RPBE on r²SCAN+rVV10 geometries run on w-Al0.67Sc0.33N(0001) capacitor (Al(111) electrodes, shorted, V = 0), 8 cation planes thick, ordered alloy with zigzag chains of the rarer cation, fcc Al strained to fit the film, abrupt single-domain model, with 1/3 N added for each outermost cation at its top interface, polarized away from the top interface (remark: not checked against measurements; an electrode reconstructed; an electrode reconstructed in the reference capacitor; includes any change in the interface's reconstruction) finished: uncorrected N incorporation energy at the stoichiometric interface, referenced to N2 at 0 K = -1.95 eV per N added
RPBE on r²SCAN+rVV10 geometries run on w-Al0.67Sc0.33N(0001) capacitor (Pt(111) electrodes, shorted, V = 0), 8 cation planes thick, ordered alloy with zigzag chains of the rarer cation, fcc Pt strained to fit the film, abrupt single-domain model, with 1/3 N added for each outermost cation at its top interface, polarized away from the top interface (remark: not checked against measurements; includes any change in the interface's reconstruction) finished: uncorrected N incorporation energy at the stoichiometric interface, referenced to N2 at 0 K = 1.21 eV per N added
r²SCAN+rVV10 run on a shorted capacitor of wurtzite Al0.67Sc0.33N (0001) between Ti-ended TiN(111) electrodes, 8 cation planes thick, ordered alloy with zigzag chains of the rarer cation, rock-salt TiN strained to fit the film, abrupt single-domain model, with 2/3 N added for each outermost cation at its top interface, polarized toward the top interface (remark: not checked against measurements; the electrode is strained by up to 5.6%; includes any change in the interface's reconstruction) finished: uncorrected N incorporation energy at the stoichiometric interface, referenced to N2 at 0 K = -2.84 eV per N added
RPBE on r²SCAN+rVV10 geometries run on w-Al0.67Sc0.33N(0001) capacitor (Mo(110) electrodes, shorted, V = 0), 8 cation planes thick, ordered alloy with zigzag chains of the rarer cation, bcc Mo strained to fit the film, abrupt single-domain model, with 1 N added for each outermost cation at its top interface, polarized toward the top interface (remark: not checked against measurements; includes any change in the interface's reconstruction) finished: uncorrected N incorporation energy at the stoichiometric interface, referenced to N2 at 0 K = -1.16 eV per N added